diffusion of the interstitial N along the coincidence interface of NiAl(110) with Ru(0001) (commensurate 8:15 supercell, rotated 30°, with Ru strained -0.2%/-2.2%) was studied in PBEsol (remark: the same calculation in r2SCAN missed its lab check; an idealized interface), where its energy barrier to migration along [001] equals 1.53 eV, its energy barrier to migration along [1-10] equals 1.19 eV, its lowest activation energy for migration along the boundary minus that in the bulk equals 0.68 eV and its migration barrier in the easiest direction minus the bulk's, plus the segregation energy equals -0.45 eV.
An In atom (neighbours O at 2.13, 2.14, 2.14, 2.21 and 2.21 Å; H at 1.92 Å; nearest metal Ga at 3.17 Å; 1.92 Å from the defect) at interstitial H (charge -1; as H on metal; nearest metals In at 1.9 Å, In at 1.9 Å, In at 2.8 Å, Ga at 3.0 Å and Ga at 3.1 Å) in amorphous In-Ga-Zn oxide (In:Ga:Zn = 2:3:1) was studied in LAK on r2SCAN geometries (remark: such values missed their lab check, which had only other elements; a learned potential made the glass; usually not the lowest form at this charge; includes a lasting rearrangement of the glass), where its ¹¹⁵In NQCC (C_Q) equals 127 MHz and its electric field gradient asymmetry parameter equals 0.44.
Within HSE06 on r2SCAN+rVV10 geometries, polar orthorhombic (Pca21) ZrO2 with Ga on 6.25% of the cation sites and compensating vacancies on 1.56% of the O sites ((001) film at -3% biaxial strain, one quasi-random Zr30Ga2O63 cell, uniform polarization reversal through the tetragonal structure) (remark: not checked against measurements) is found to have a polarisation switching barrier of 52.6 meV per formula unit.
Within rev-vdW-DF2, the dissociation of Ni(CH3NC(CH3)NCH2)* into Ni* and CH3NC(CH3)NCH2* on Al-terminated NiAl(100) (remark: the saddle has no imaginary mode on a rigid slab; an earlier saddle may be higher) is found to have a r(Ni···C) of the scissile bond in the transition structure of 2.70 Å, a net Bader charge of the adsorbate at the transition state of -3.93 e and a ΔZPE‡ (forward) of -0.09 eV.
interstitial H in amorphous In-Ga-Zn oxide (In:Ga:Zn = 3:1:1) (mean over sites) was studied in HISS + transition-state theory with r2SCAN prefactors (remark: a learned potential made the glass; not checked against measurements; in r2SCAN it would probably ionise first at some sites; leaves out hops that are too fast for the theory, which lowers the mean), where its base-10 logarithm of the transition-state-theory rate (per second) of the lowest-barrier H hop between metal neighbors, q = -1, 250 °C equals 4.8 and its base-10 logarithm of the transition-state-theory rate (per second) of the lowest-barrier H hop between metal neighbors, q = -1, 400 °C equals 6.6.
Within r2SCAN+rVV10, the reaction Si-N + HCl → Si-Cl + H-N of one molecule with one Si-N bond in hydrogenated amorphous silicon carbon nitride (SiCN:H) with 21 at.% H (model composition Si46N32C26H28) (at one 1.73 Å bond picked as typical, with the attacked Si bonded to 2 N and 2 C, and the leaving N to 3 Si at angles of 121° and 122° to the bond, with the molecule beside it, before it reacts) (remark: the glass is a bond-switching model) is found to have a q_Bader(attacked Si) of 2.96 e, a Bader effective charge of the departing N atom of -2.30 e, a Bader charge on the Cl atom of the molecule of -0.29 e and a q_Bader(transferred H) of 0.27 e.
Within HSE06, As on Ga's site with added H near the interface of Al2O3 on cation-terminated In0.5Ga0.5As(001) (3.1 Å into In0.5Ga0.5As from interface 1 (cation-terminated top (001) face of In0.5Ga0.5As, in contact with Al2O3)) (remark: one site in one model; one charge is only metastable; the passivant doesn't stay bonded at the defect; its depth differs with its charge; this method missed its lab check) is found to have a Fermi level position above the In0.5Ga0.5As VBM where the stable charge state changes between +1 and 0 of 0.87 eV and a Fermi level position above the In0.5Ga0.5As VBM where the stable charge state changes between +1 and -1 of 0.80 eV.
the reactant complex of the gas-phase ligand exchange NbH3Cp2 + AlCl3 → NbH3CpCl + AlCpCl2 (spin-zero state) was studied in ωB97X-D3(BJ), where its r_Al–C (bond formed during the reaction) equals 3.24 Å and its Al-C Mayer bond order (bond formed by the reaction) equals 0.03.